Simulation summary

perovskite SrTiO3 ((110) film at -3% biaxial strain, space group Imm2, pseudocubic axes a ≤ b) was studied in PBEsol on r2SCAN+rVV10 geometries (remark: not checked against measurements), where its mean Z*aa(Sr) equals 2.56 e, its mean Born effective charge Z*bb of Sr equals 2.56 e, its average Born effective charge of Sr along the c axis equals 2.50 e, its mean Z*aa(Ti) equals 7.14 e, its mean Born effective charge Z*bb of Ti equals 7.14 e and its average Born effective charge of Ti along the c axis equals 7.40 e.
Within PBEsol on r2SCAN+rVV10 geometries, (La, Al) co-substituted perovskite SrTiO3 (1 La on Sr sites and 1 Al on Ti sites per 4 formula units) (lowest-energy config. found, stress = 0, SG P2, pseudocubic a ≤ b ≤ c) (remark: not checked against measurements) is found to have a mean Z*aa(Sr) of 2.52 e, a mean Born effective charge Z*bb of Sr of 2.58 e, an average Born effective charge of Sr along the c axis of 2.66 e, a mean Z*aa(La) of 4.38 e, a mean Born effective charge Z*bb of La of 4.11 e and an average Born effective charge of La along the c axis of 4.33 e.